DFT (r2SCAN) predicts that interstitial Ta in tetragonal BaTiO3 (P4mm) (remark: the perfect host is probably unstable at 0 K; a lower state may be missing; the spin is unsure; the guest may have taken a host atom's site; this charge state isn't settled) has a local moment on the Ta atom (charge +4, in its PAW sphere) of 0.00 μB. HSE06 (partly with r2SCAN force constants) + T-matrix and Boltzmann transport predicts that V_Al in alpha-Al2O3 (charge -3, no free-carrier scattering, averaged over directions) (remark: the same calculation in r2SCAN missed its lab check on dopants that give free carriers; the defect's scattering is probably a little low; the change in the bonds probably reaches beyond the atoms calculated; a lower structure may have been missed; this charge state may not be the stable one) has a lattice thermal conductivity at 300 K (1e17 defects/cm³) of 37.3 W/(m K), a lattice thermal conductivity at 300 K (1e18 defects/cm³) of 37.2 W/(m K), a lattice thermal conductivity at 300 K (1e19 defects/cm³) of 35.9 W/(m K), a lattice thermal conductivity at 300 K (1e20 defects/cm³) of 28.3 W/(m K) and a lattice thermal conductivity at 300 K (1e21 defects/cm³) of 14.7 W/(m K). r2SCAN+rVV10//rev-vdW-DF2 gives CH3C(N)NC(CH2)CH2O/Cu(111) (remark: the same calculation in rev-vdW-DF2 missed its lab check) a formation energy (against CH4(g), H2O(g), NH3(g) and H2(g)) of 7.30 eV. DFT (r2SCAN) gives vacancy-mediated migration of Cu in Ti2AlN (P63/mmc) (on Al's site, paired with a vacancy of Al) a Bader charge of Cu (in the lowest state) of -1.20 e, a magnetic moment of Cu (in the lowest state) of 0.0 μB, a relaxation volume (in the lowest state) of -1.0 Å³, a shortest Cu-Ti distance (in the lowest state) of 2.82 Å and a shortest Cu-Al distance (in the lowest state) of 2.88 Å. CCSD(T)//ωB97X-D3(BJ) predicts that the gas-phase dissociative electron attachment e⁻ + TaF3Cl → TaF2Cl + F⁻ (remark: not checked against measurements) has a thermochemical threshold energy at 0 K of 2.33 eV. CCSD(T)//PBE0-D3(BJ) gives the gas-phase reaction Al(EtCp)(CH3)2 → Al(EtCp)(CH3) + CH3 (remark: not checked against measurements) a reaction enthalpy at 298 K of 321.2 kJ/mol. transition-state theory on optB88-vdW//r2SCAN+rVV10 gives the reaction Hf(NO3)4 → HfN3O9* + NO3* (in which further bonds part too) on bare (100) face of TiN (1.16 nm² cell, gas at 10 Pa) (remark: r2SCAN+rVV10 missed its lab check on sticking probabilities; a lower, reacted state exists; an upper limit; no saddle was found) a log10 of the reaction probability per collision (250 °C) of 0.0. r2SCAN+rVV10//rev-vdW-DF2 gives the surface step CH2CHCH2* + O* → CH2CCH2* + OH* on the (321) face of molybdenum (remark: the same calculation in rev-vdW-DF2 missed its lab check) an activation barrier from the separately adsorbed reactants of 1.71 eV. r2SCAN+rVV10 gives fluorinated rutile-type TiO2(110) (restructured, F in on-top and bridging positions) after a surface uptake of 7.0 HF nm⁻² (1.15 nm² cell) (remark: a rebuilt layer, which a real surface needn't reach; sensitive to the slab's thickness) a shift of the vacuum level from the unmodified surface (against the potential deep in the slab) of -0.40 eV. rev-vdW-DF2//r2SCAN+rVV10 predicts that SiMe3Cl adsorbed on hydroxylated hexagonal La2O3(0001), with 10.0 OH per nm² (coverage 0.83 per nm², intact) (remark: not checked against measurements; one of several forms of this termination; the surface is metastable, as it has a lower form; at best metastable, as a reacted form is lower in r2SCAN+rVV10) has an adsorption energy (negative if bound) of -0.51 eV. transition-state theory on rev-vdW-DF2//r2SCAN+rVV10 predicts that the reaction [C4H9S]* + Hf(NMe2)4 → NMe2* + [C4H9S]Hf(NMe2)3 (Hf(NMe2)4 = tetrakis(dimethylamido)hafnium) at a full inhibitor layer of butanethiol (bound by BuSH + OH* → C4H9S* + H2O; 5.2 per nm²), less one molecule per cell, on amorphous InGaZnO4 with 6.9 OH per nm² (1.16 nm² cell, gas at 10 Pa) (remark: not checked against measurements; from a constrained structure, not a true saddle; one patch of a glass that a learned potential made; the slab has a lower form; with estimated vibrations) has a log10 of the rate constant of the reaction from the adsorbed state in s⁻¹ (250 °C) of -6.2. harmonic transition-state theory on rev-vdW-DF2 predicts that the reaction AlCpCl* → AlCl* + (Cp)* on Al/Ni-terminated NiAl(110) (remark: this method missed its lab check on barriers) has a log10 of the forward rate constant in s⁻¹ (200 °C) of 8.3, a log10 of the forward rate constant in s⁻¹ (300 °C) of 8.9, a log10 of the forward rate constant in s⁻¹ (400 °C) of 9.4 and a log10 of the backward rate constant in s⁻¹ (300 °C, per site at unit coverages) of 10.8. r2SCAN+rVV10 predicts that a t-ZrO2 (100) slab in vacuum (P42/nmc, 3 cation layers) (indexed on a 3.6 × 3.6 × 5.2 Å cell, bare) (remark: not checked against measurements; the film left that phase as it relaxed, and what it became depends on the search) has a mean bond length of O bound to 2 cations (at the face with the lower vacuum level) of 1.97 Å, a mean Bader charge of O bound to 2 cations (at the face with the lower vacuum level) of -1.24 e, a mean bond length of O bound to 3 cations (at the face with the lower vacuum level) of 2.14 Å and a mean Bader charge of O bound to 3 cations (at the face with the lower vacuum level) of -1.34 e. DFT (r2SCAN) predicts that Rh_Si in zinc-blende Si0.5Ge0.5 (an ordered alloy, charge -1) (remark: such values missed their lab check; metastable, as the same atoms form a lower defect; one k-point can split like atoms by about 0.3 eV) has an initial-state Ge 2p binding-energy shift from the perfect crystal (one atom 2.3 Å from the defect's centre) of -0.77 eV, an initial-state Ge 2p binding-energy shift from the perfect crystal (one atom 2.4 Å from the defect's centre, the lower in value of 2 sorts there) of -1.00 eV and an initial-state Ge 2p binding-energy shift from the perfect crystal (mean over 2 atoms 2.4 Å from the defect's centre, the higher in value of 2 sorts there) of -0.32 eV. r2SCAN on r2SCAN+rVV10 geometries gives one Ne atom in low-density a-SiO2 (remark: not checked against measurements; the glass is a bond-switching model; in some cells the barrier is only a lower bound for its path, or a lower path may be missing, or the top is approximate, as no saddle converged) a barrier to permeation (highest point of the easiest path through the glass, relative to the free gas, median over 5 cells) of -0.02 eV and a barrier to diffusion (highest point of the easiest path through the glass, relative to the lowest site, median over 5 cells) of 0.03 eV. binary-encounter-Bethe (BEB) theory on Hartree-Fock orbitals with an ωB97M-V threshold predicts that gaseous Hf(CH2tBu)Cl3 (name: trichloro(neopentyl)hafnium) (remark: not checked against measurements; Hartree-Fock's electronic state may differ from DFT's) has a total electron-impact ionization cross section at 70 eV of 25.2 Å², a total electron-impact ionization cross section at 100 eV of 24.5 Å², a total electron-impact ionization cross section at 200 eV of 19.4 Å², a total electron-impact ionization cross section at 500 eV of 11.3 Å² and a total electron-impact ionization cross section at 1000 eV of 6.81 Å².